Calculated properties

WTiC2 (Pmm2) / DFT-PBE / density of states within about 0.2 eV of the Fermi level 0.822 states/eV per atom / mean Fermi velocity 2.655 10⁵ m/s
γ-TiAl (P4/mmm) / WC / density of states within about 0.2 eV of the Fermi level 0.893 states/eV per atom / mean Fermi velocity 3.742 10⁵ m/s / Drude plasma energy (mean over directions) 4.925 eV / Drude plasma energy (in the basal plane) 5.101 eV / Drude plasma energy (along c) 4.553 eV / resistivity times mean free path, ρλ (mean over directions) 8.654 10⁻¹⁶ Ω m²
Ti2RuCu (P4mm) / DFT-r2SCAN (remark: doubtful: the average over energy may be far from the value at the Fermi level itself, and can even change the other way) / density of states within about 0.2 eV of the Fermi level 0.855 states/eV per atom
gamma-VH2 (Fm-3m), -1.5% biaxial strain in the (001) plane / DFT-PBEsol / density of states within about 0.2 eV of the Fermi level 0.445 states/eV per atom / mean Fermi velocity 3.598 10⁵ m/s / Drude plasma energy (mean over directions) 5.234 eV / Drude plasma energy (in the basal plane) 5.134 eV / Drude plasma energy (along c) 5.427 eV / resistivity times mean free path, ρλ (mean over directions) 6.999 10⁻¹⁶ Ω m²
TiZrC2 (I41/amd) / PW91 / density of states within about 0.2 eV of the Fermi level 0.148 states/eV per atom
W3Ni (Pm-3m) / DFT (LDA) / density of states within about 0.2 eV of the Fermi level 0.768 states/eV per atom / mean Fermi velocity 5.549 10⁵ m/s
hexagonal YSi2 / DFT-r2SCAN / density of states within about 0.2 eV of the Fermi level 0.573 states/eV per atom / mean Fermi velocity 7.261 10⁵ m/s / Drude plasma energy (mean over directions) 7.071 eV / Drude plasma energy (in the basal plane) 7.817 eV / Drude plasma energy (along c) 5.272 eV / resistivity times mean free path, ρλ (mean over directions) 7.985 10⁻¹⁶ Ω m²
CoCuAl2 (Fm-3m) / DFT-r2SCAN / density of states within about 0.2 eV of the Fermi level 0.507 states/eV per atom / mean Fermi velocity 5.613 10⁵ m/s / shear modulus (Hill average) 75.22 GPa / Young's modulus (Hill average) 196.0 GPa / elastic constant C11 210.6 GPa / elastic constant C12 142.9 GPa